Simulation summary

Sr3Al8 (Immm) / r²SCAN / real part of the dielectric function at 633 nm 2.2 / optical dielectric constant (imaginary part, 633 nm) 22
LiAg (I41/amd) / r²SCAN / average QTAIM charge of Li 0.86 e / average QTAIM charge of Ag -0.86 e
C$_{11}$H$_{16}$N$_2$O$_2$SiW (#2) / r2SCAN+rVV10 / N 2p orbital occupancy per atom 3.2 / nitrogen 2p band centre (filled states only, valence band top at zero) -5.31 eV / H 1s orbital occupancy per atom 0.6 / hydrogen 1s band centre (filled states only, valence band top at zero) -5.67 eV / W 5d orbital occupancy per atom 4.7 / tungsten 5d band centre (filled states only, valence band top at zero) -2.48 eV
SrNiIr (Imma) / r²SCAN / magnetization 0.070 T / spin polarization at E$_F$ -6 %
nickelous sulfate (#31) / r2SCAN+U / C$_{44}$ 59.2 GPa / C$_{55}$ 59.9 GPa / C$_{66}$ 56.0 GPa
Na$_3$Dy$_2$TmTe$_6$ (#12) / r2SCAN+rVV10 shifted to the HSE06 gap / refractive index at 589 nm normal to the ab plane 2.72 / refractive index n along [010] at λ = 589 nm 3.03 / refractive index along the a axis at 589 nm 3.03
LaNiRh$_2$B (#123) / r²SCAN / real part of the dielectric function at 633 nm 6.0 / optical dielectric constant (imaginary part, 633 nm) 30
Li5TaO5 (C2/m) / HSE / theoretical minimum direct band gap 5.52 eV / theoretical band gap in the presence of spin-orbit coupling 5.36 eV / theoretical min. direct gap (incl. SOC) 5.43 eV